Computed values

1. Al in No. 225, unsupported nanowire of diameter 0.95 nm with its axis along [111], made, 31 atoms per unit cell: DFT (r2SCAN) average bond length change upon relaxation from the ideal cut -2.3 %, maximum transverse internuclear separation d_max in the wire 8.3 Å
2. Mo in No. 229, unsupported nanowire of diameter 1.18 nm with its axis along [111], made, 19 atoms per unit cell: DFT (r2SCAN) average bond length change upon relaxation from the ideal cut -2.0 %, maximum transverse internuclear separation d_max in the wire 9.9 Å
3. NiAl in Pm-3m, free-standing 1.29 nm diameter [100] nanowire, 32 atoms per repeat, as Al16Ni16: DFT (r2SCAN) average bond length change upon relaxation from the ideal cut -1.0 %, maximum transverse internuclear separation d_max in the wire 11.6 Å
4. Co in No. 194, unsupported nanowire of diameter 0.43 nm with its axis along [10-10], made, 6 atoms per unit cell: DFT-PBEsol average bond length change upon relaxation from the ideal cut -4.6 %, maximum transverse internuclear separation d_max in the wire 2.9 Å